First-principles data

pyrite-type CdS2 was studied in HSE06@PBE, where its calculated band gap equals 2.3 eV.
Within HSE06@PBE, Mg3GeO4 (Cm) (9 GPa) is found to have a calculated band gap of 3.3 eV.
AlYSc2O6 (R3) was studied in HSE, where its calculated band gap equals 6.2 eV.
Mo4Zr8CN3 (P-3m1) (8 GPa) was studied in WC, where its calculated band gap equals 0.0 eV.
Within r2SCAN+D4, ordered In0.5Al0.5P (Pmn2_1) is found to have a calculated band gap of 1.8 eV. Experimentally, In0.5Al0.5P (alloy, F-43m) has a smallest direct gap of 2.61 eV (film, 6e+17 carriers per cm³, p-type cladding layer in laser structure, photoreflectance).
Ru2RhAl3 (Pmmm) was studied in GGA-PBE, where its calculated band gap equals 0.0 eV.
Zr2LaNaO6 (Fm-3m) was studied in r²SCAN, where its calculated band gap equals 3.1 eV.
Within GGA-PBE, ordered Sn0.75Si0.25O2 (C2/m) (lattice parameters set to Sn3GeO8 values) is found to have a calculated band gap of 0.6 eV.
Within HSE06@PBE, Cd2MgSTe2 (Imm2) (ε_biax = +3% in the (100) plane) is found to have a calculated band gap of 1.2 eV.
Within HSE, Ge2VSbTe5 (P3m1) (ε_biax = -1.6% in the (0001) plane) is found to have a calculated band gap of 0.0 eV.
Within r²SCAN, Ni5PtCo2 (P4/mmm) is found to have a calculated band gap of 0.0 eV.
PtSn2 (P31m) (on the lattice of PtBi2) was studied in DFT-LDA, where its calculated band gap equals 0.0 eV.